First-principles data

the Bethe-Salpeter equation (on r²SCAN's bands, from G0W0's gap) gives SiO(SeO3) (P21) a calculated photon energy of the first bright exciton (counted from G0W0's gap) of 5.25 eV. the Bethe-Salpeter equation (on r²SCAN's bands, from G0W0's gap) predicts that Ge(TeO<sub>3</sub>)<sub>2</sub> (P2<sub>1</sub>/c) has a calculated photon energy of the first bright exciton (counted from G0W0's gap) of 5.31 eV. the Bethe-Salpeter equation (on r²SCAN's bands, from G0W0's gap) gives LiSbO<sub>2</sub> (P2<sub>1</sub>/c) (gap: G0W0) a calculated photon energy of the first bright exciton (counted from G0W0's gap) of 4.45 eV. the Bethe-Salpeter equation (on r²SCAN's bands, from G0W0's gap) predicts that AlH<sub>2</sub>SI<sub>3</sub> (P2<sub>1</sub>) (gap: G0W0) has a calculated photon energy of the first bright exciton (counted from G0W0's gap) of 5.04 eV. the Bethe-Salpeter equation (on r²SCAN's bands, from G0W0's gap) predicts that Ti2GeO6 (I41/amd) (gap: G0W0) has a calculated photon energy of the first bright exciton (counted from G0W0's gap) of 4.06 eV. the Bethe-Salpeter equation (on r²SCAN's bands, from G0W0's gap) predicts that MoO<sub>3</sub> (P-62m) (gap: G0W0) has a calculated photon energy of the first bright exciton (counted from G0W0's gap) of 3.50 eV. the Bethe-Salpeter equation (on r²SCAN's bands, from G0W0's gap) predicts that MoOF<sub>4</sub> (P4/n) (gap: G0W0) has a calculated photon energy of the first bright exciton (counted from G0W0's gap) of 4.84 eV. the Bethe-Salpeter equation (on r²SCAN's bands, from G0W0's gap) gives Sn(C2H6)(HF)2F2·2H2O (P1) (gap: G0W0) a calculated photon energy of the first bright exciton (counted from G0W0's gap) of 6.59 eV. the Bethe-Salpeter equation (on r²SCAN's bands, from G0W0's gap) predicts that Bi<sub>2</sub>O<sub>2</sub>(SO<sub>4</sub>) (C2/c) (gap: G0W0) has a calculated photon energy of the first bright exciton (counted from G0W0's gap) of 4.41 eV. the Bethe-Salpeter equation (on r²SCAN's bands, from G0W0's gap) gives Cs<sub>2</sub>CaGeCl<sub>6</sub> (Fm-3m) (gap: G0W0) a calculated photon energy of the first bright exciton (counted from G0W0's gap) of 5.26 eV.